First-principles data

1. Dy2ZnS4 (Pnma, No. 62), electron trapped by its own lattice distortion: r2SCAN (remark: no self-trapped carrier was found) trapping energy 0.00 eV
2. HgBeTe2 (I-42d, No. 122), self-localized hole: r²SCAN+rVV10 (remark: no self-trapped carrier was found) trapping energy 0.00 eV
3. bixbyite In2O3, electron trapped by its own lattice distortion: r2SCAN (remark: no self-trapped carrier was found) trapping energy 0.00 eV
4. Bi2O2Se (C2/c), self-trapped electron: r²SCAN+rVV10 (remark: no self-trapped carrier was found) trapping energy 0.00 eV
5. CuGa3As2Se2 (P-4m2, No. 115), electron trapped by its own lattice distortion: r2SCAN (remark: no self-trapped carrier was found) trapping energy 0.00 eV
6. CuScHfS4 (Imma, No. 74), electron trapped by its own lattice distortion: r2SCAN (remark: no self-trapped carrier was found) trapping energy 0.00 eV
7. BaZr(BO3)2 (R-3, No. 148), electron trapped by its own lattice distortion: r2SCAN trapping energy 0.72 eV, level below conduction band 2.09 eV, distortion energy 1.37 eV
8. C6H4Ag2N2O5 (P2_1/c, No. 14), self-localized hole: r²SCAN+rVV10 trapping energy 0.75 eV, level above valence band 1.60 eV, distortion energy 0.85 eV, hopping barrier 0.37 eV